With HSE06+SOC, we obtain for AgBiTe2 in R-3m an electron density of states mass of 0.69 m_e, an effective density of conduction states at 300 K of 1.4e+19 per cm³, a hole mass of 0.19 m_e, a hole density of states mass of 0.87 m_e and an effective density of valence states at 300 K of 2e+19 per cm³.
With r²SCAN, we obtain for triclinic Ag₂KSbS₃ in P1̄ an electron density of states mass of 3.5 m_e, an effective density of conduction states at 300 K of 1.7e+20 per cm³, a distance to the next conduction band of 0.02 eV, a hole mass of 1.3 m_e, a hole density of states mass of 1.3 m_e and an effective density of valence states at 300 K of 3.9e+19 per cm³.